First-principles data

amorphous Ga-Zn oxide (Ga:Zn = 2:1), O atom (bonded to 2 Ga and 1 Zn; 3.06 Å from the defect) at interstitial H (charge +1; as a hydroxyl; nearest metals Ga at 2.3 Å, Zn at 2.6 Å, Zn at 2.6 Å, Ga at 3.0 Å and Zn at 3.3 Å); r²SCAN (remark: such values missed their lab check; a learned potential made the glass); ¹⁷O quadrupolar coupling constant C_Q 4.82 MHz; quadrupole asymmetry parameter η 0.83
amorphous In-Ga-Zn oxide (In:Ga:Zn = 1:2:1), O atom (bonded to 2 Ga and 1 Zn at 1.84 to 1.94 Å), defect-free, quenched sample 5; HSE06 on r2SCAN geometries (remark: such values missed their lab check; a learned potential made the glass); ¹⁷O quadrupolar coupling constant C_Q 6.27 MHz
In-Zn-O in the amorphous phase (In:Zn at. ratio 5:1), O atom (bonded to 4 In at 2.07 to 2.23 Å), defect-free, quenched sample 4; r²SCAN (remark: such values missed their lab check; a learned potential made the glass); ¹⁷O quadrupolar coupling constant C_Q -3.01 MHz; quadrupole asymmetry parameter η 0.42
Ga$_2$O$_3$ with an amorphous structure, O atom (bonded to 3 Ga at 1.87 to 1.98 Å), defect-free, quenched sample 6; HSE06 on r2SCAN geometries (remark: such values missed their lab check; a learned potential made the glass); ¹⁷O quadrupolar coupling constant C_Q -2.85 MHz
In-Ga-O in the amorphous phase (In:Ga at. ratio 1:5), O atom (bonded to 3 Ga; 2.90 Å from the defect) at interstitial H (charge -1; as H on metal; nearest metals Ga at 1.6 Å, In at 2.0 Å, In at 3.3 Å, Ga at 3.4 Å and Ga at 3.5 Å); r²SCAN (remark: such values missed their lab check; a learned potential made the glass; usually not the lowest form at this charge); ¹⁷O quadrupolar coupling constant C_Q 6.52 MHz; quadrupole asymmetry parameter η 0.27
amorphous In-Ga-Zn oxide (In:Ga:Zn = 4:1:1), O atom (neighbours Ga at 1.86 Å (which has 4 O), In at 2.06 Å (6 O), In at 2.17 Å (6 O); 3.73 Å from the defect) at an O vacancy with one H 4.1 Å away (charge -1; as H on metal; the missing O was bonded to 3 In and 1 Ga; the metals nearest to the vacant site are In at 1.6 Å, In at 1.7 Å, In at 2.5 Å, In at 3.3 Å and In at 3.4 Å); HSE06 on r2SCAN geometries (remark: such values missed their lab check; a learned potential made the glass; it may ionize in a larger cell; metals trap two of the electrons, and in HSE06 such forms are almost never as stable as charge +1); ¹⁷O quadrupolar coupling constant C_Q 4.71 MHz; quadrupole asymmetry parameter η 0.35
In-Ga-O in the amorphous phase (In:Ga at. ratio 2:1), O atom (bonded to 1 In and 2 Ga; 3.25 Å from the defect) at interstitial H (charge -1; as H on metal; nearest metals In at 1.8 Å, In at 2.0 Å, In at 3.0 Å, In at 3.4 Å and Ga at 3.5 Å); HSE06 on r2SCAN geometries (remark: such values missed their lab check; a learned potential made the glass; usually not the lowest form at this charge; includes a lasting rearrangement of the glass); ¹⁷O quadrupolar coupling constant C_Q 5.32 MHz
a-InGaZnO (In:Ga:Zn = 1:3:6), O atom (bonded to 1 Ga and 3 Zn at 1.86 to 2.07 Å), defect-free, quenched sample 6; r²SCAN (remark: such values missed their lab check; a learned potential made the glass); ¹⁷O quadrupolar coupling constant C_Q -2.20 MHz; quadrupole asymmetry parameter η 0.88
In-Zn-O in the amorphous phase (In:Zn at. ratio 2:1), O atom (bonded to 3 In and 1 Zn at 2.06 to 2.18 Å), defect-free, quenched sample 5; HSE06 on r2SCAN geometries (remark: such values missed their lab check; a learned potential made the glass); ¹⁷O quadrupolar coupling constant C_Q -3.02 MHz
In-Zn-O in the amorphous phase (In:Zn at. ratio 1:3), O atom (bonded to 4 Zn; 3.71 Å from the defect) at two interstitial H from a split H2 (charge 0; as one H on metal and a hydroxyl; the metals nearest to either H are Zn at 1.6 Å, Zn at 1.7 Å, Zn at 2.5 Å, Zn at 2.5 Å and In at 2.7 Å); HSE06 on r2SCAN geometries (remark: such values missed their lab check; a learned potential made the glass; includes a lasting rearrangement of the glass); ¹⁷O quadrupolar coupling constant C_Q 2.45 MHz
a-InGaZnO (In:Ga:Zn = 10:1:1), O atom (bonded to 3 In and 1 Zn; 3.49 Å from the defect) at an O vacancy (charge +2; the missing O was bonded to 4 In; nearest metals In at 2.3 Å, In at 2.5 Å, In at 2.5 Å, In at 3.1 Å and In at 3.6 Å); r²SCAN (remark: such values missed their lab check; a learned potential made the glass); ¹⁷O quadrupolar coupling constant C_Q -1.75 MHz; quadrupole asymmetry parameter η 0.77
In-Zn-O in the amorphous phase (In:Zn at. ratio 1:5), O atom (bonded to 1 In and 3 Zn; 1.69 Å from the defect) at interstitial H (charge +1; as a hydroxyl; nearest metals Zn at 2.4 Å, Zn at 2.4 Å, Zn at 2.5 Å, Zn at 2.6 Å and Zn at 2.7 Å); HSE06 on r2SCAN geometries (remark: such values missed their lab check; a learned potential made the glass; includes a lasting rearrangement of the glass); ¹⁷O quadrupolar coupling constant C_Q 0.77 MHz
Ga-Zn-O in the amorphous phase (Ga:Zn at. ratio 1:1), O atom (bonded to 4 Zn at 1.90 to 2.18 Å), defect-free, quenched sample 8; r²SCAN (remark: such values missed their lab check; a learned potential made the glass); ¹⁷O quadrupolar coupling constant C_Q 3.07 MHz; quadrupole asymmetry parameter η 0.58
amorphous In-Ga oxide (In:Ga = 3:1), O atom (bonded to 3 In and 1 Ga; 2.91 Å from the defect) at an O vacancy holding two H (charge +2; as one H on metal and a hydroxyl; the missing O was bonded to 4 In; nearest metals In at 2.2 Å, In at 2.2 Å, In at 2.2 Å, In at 2.7 Å and In at 3.8 Å); r²SCAN (remark: such values missed their lab check; a learned potential made the glass; the sign means little, as η is near 1); ¹⁷O quadrupolar coupling constant C_Q 3.22 MHz; quadrupole asymmetry parameter η 0.93
In-Zn-O in the amorphous phase (In:Zn at. ratio 1:2), O atom (bonded to 1 In and 3 Zn; 3.69 Å from the defect) at interstitial H (charge -1; as a hydroxyl; nearest metals Zn at 2.7 Å, In at 2.7 Å, Zn at 2.8 Å, Zn at 3.1 Å and Zn at 3.1 Å); HSE06 on r2SCAN geometries (remark: such values missed their lab check; a learned potential made the glass; it may ionize in a larger cell; metals trap two of the electrons, and in HSE06 such forms are almost never as stable as charge +1; includes a lasting rearrangement of the glass); ¹⁷O quadrupolar coupling constant C_Q 2.70 MHz
a-InGaZnO (In:Ga:Zn = 2:1:3), O atom (bonded to 1 In, 1 Ga and 2 Zn; 2.87 Å from the defect) at an O vacancy holding two H (charge 0; as two H on metals; the missing O was bonded to 3 In and 1 Zn; nearest metals In at 2.0 Å, Zn at 2.3 Å, In at 2.5 Å, In at 2.5 Å and Zn at 2.6 Å); LAK on r2SCAN geometries (remark: such values missed their lab check; a learned potential made the glass); ¹⁷O quadrupolar coupling constant C_Q -1.81 MHz
In$_2$O$_3$ with an amorphous structure, O atom (bonded to 3 In; 3.95 Å from the defect) at an O vacancy (charge +2; the missing O was bonded to 4 In; nearest metals In at 2.4 Å, In at 2.4 Å, In at 2.4 Å, In at 2.5 Å and In at 3.1 Å); HSE06 on r2SCAN geometries (remark: such values missed their lab check; a learned potential made the glass); ¹⁷O quadrupolar coupling constant C_Q 4.71 MHz
Ga-Zn-O in the amorphous phase (Ga:Zn at. ratio 1:2), O atom (bonded to 1 Ga and 2 Zn at 1.85 to 1.93 Å), defect-free, quenched sample 7; HSE06 on r2SCAN geometries (remark: such values missed their lab check; a learned potential made the glass); ¹⁷O quadrupolar coupling constant C_Q 4.93 MHz
a-InGaZnO$_4$ at a low density of 4.75 g/cm³, O atom (bonded to 1 In and 2 Zn; 3.52 Å from the defect) at an O vacancy holding two H (charge 0; as two H on metals; the missing O was bonded to 2 In, 1 Ga and 1 Zn; nearest metals In at 2.0 Å, Ga at 2.3 Å, Zn at 2.6 Å, In at 2.6 Å and Zn at 3.5 Å); HSE06 on r2SCAN geometries (remark: such values missed their lab check; a learned potential made the glass; includes a lasting rearrangement of the glass); ¹⁷O quadrupolar coupling constant C_Q 6.24 MHz
amorphous In-Ga-Zn oxide (In:Ga:Zn = 3:1:2), O atom (bonded to 1 In, 1 Ga and 1 Zn; 3.88 Å from the defect) at interstitial H (charge -1; as a hydroxyl; nearest metals Ga at 2.3 Å, In at 2.6 Å, In at 2.8 Å, In at 2.8 Å and Ga at 3.0 Å); LAK on r2SCAN geometries (remark: such values missed their lab check; a learned potential made the glass; it may ionize in a larger cell; metals trap two of the electrons, and in HSE06 such forms are almost never as stable as charge +1); ¹⁷O quadrupolar coupling constant C_Q 4.37 MHz
a-InGaZnO (In:Ga:Zn = 2:1:1), O atom (bonded to 3 In; 3.67 Å from the defect) at two interstitial H from a split H2 (charge 0; as one H on metal and a hydroxyl; the metals nearest to either H are In at 1.7 Å, Zn at 2.5 Å, Ga at 2.6 Å, In at 2.6 Å and Ga at 3.0 Å); r²SCAN (remark: such values missed their lab check; a learned potential made the glass; the structure isn't a minimum in HSE06); ¹⁷O quadrupolar coupling constant C_Q 5.70 MHz; quadrupole asymmetry parameter η 0.42
Ga-Zn-O in the amorphous phase (Ga:Zn at. ratio 5:1), O atom (bonded to 3 Ga and 1 Zn; 3.92 Å from the defect) at interstitial H (charge -1; as H on metal; nearest metals Ga at 1.6 Å, Zn at 1.9 Å, Ga at 3.0 Å, Ga at 3.2 Å and Ga at 3.2 Å); r²SCAN (remark: such values missed their lab check; a learned potential made the glass; usually not the lowest form at this charge; the sign means little, as η is near 1); ¹⁷O quadrupolar coupling constant C_Q -1.83 MHz; quadrupole asymmetry parameter η 1
a-InGaZnO (In:Ga:Zn = 1:4:1), O atom (bonded to 3 Ga; 2.88 Å from the defect) at interstitial H (charge +1; as a hydroxyl; nearest metals Ga at 2.4 Å, Ga at 2.4 Å, Ga at 2.8 Å, Zn at 2.9 Å and Ga at 3.0 Å); r²SCAN (remark: such values missed their lab check; a learned potential made the glass); ¹⁷O quadrupolar coupling constant C_Q 5.80 MHz; quadrupole asymmetry parameter η 0.39
a-InGaZnO (In:Ga:Zn = 3:1:1), O atom (bonded to 3 In; 3.17 Å from the defect) at an O vacancy (charge 0; the missing O was bonded to 2 In and 2 Zn; nearest metals Zn at 1.4 Å, Zn at 1.5 Å, In at 2.4 Å, In at 2.6 Å and Zn at 3.6 Å); LAK on r2SCAN geometries (remark: such values missed their lab check; a learned potential made the glass); ¹⁷O quadrupolar coupling constant C_Q 4.64 MHz